Compound; Symmetry; Functional; Result
trigonal PbTlSbBr6; P-31c; r2SCAN+rVV10; energy offset between the first and second valence bands 0.48 eV
monoclinic C2H5FeN2O2S; P21/c; r2SCAN+rVV10; "conduction-band density-of-states effective mass 17 m_0; effective DOS Nc (T = 300 K) 1.8e+21 cm⁻³; energy distance to the next-lowest conduction band with the same spin orientation 0.00 eV; hole effective mass mh* 5.4 m_0; hole DOS effective mass 5.7 m_0; valence band effective density of states Nv at 300 K 3.4e+20 cm⁻³"
triclinic C16H8Cl2N6NiO4; P-1; r2SCAN+rVV10; "effective mass of holes at 4° to the a-axis 4.7 m_0; effective mass of holes at 4° to the ac-plane normal 31 m_0"
tetragonal RhYGe3; I4mm; r2SCAN meta-GGA; "elastic tensor component C11 169 GPa; elastic tensor component C12 75.5 GPa; elastic tensor component C13 81.7 GPa; elastic tensor component C33 171 GPa; elastic tensor component C44 36.5 GPa; elastic tensor component C66 38.7 GPa"
Y2Ti2O5Te2; I4/mmm; r2SCAN+rVV10; ΔHf -2.96 eV atom⁻¹
Hf2SbAs; P63/mmc; r2SCAN meta-GGA; "elastic tensor component C11 173 GPa; elastic tensor component C12 84.5 GPa; elastic tensor component C13 96.5 GPa; elastic tensor component C33 195 GPa; elastic tensor component C44 113 GPa"
HfZrC2; P4/mmm; r2SCAN meta-GGA; "unscreened plasma energy of the conduction electrons 3.31 eV; ħω of the lowest plasmon 16.19 eV; αs (opaque sample) 52 %; VLT (10 nm film) 33 %; spectral width of the hyperbolic regime 0.00 eV; average interband contribution to Im(ε) in the 800–2500 nm range 25"
tetragonal GaMnCuTe4; P4122; r2SCAN+rVV10; "abs(CQ) for Mn 2.13 MHz; highest-frequency Mn NQR line 0.638 MHz; electric field gradient (EFG) Vzz at gallium nuclei -0.87 ×10²¹ V/m²; EFG asymmetry parameter η at the Ga site 0.30; abs(CQ) for Ga 3.60 MHz; highest-frequency Ga NQR line 1.83 MHz"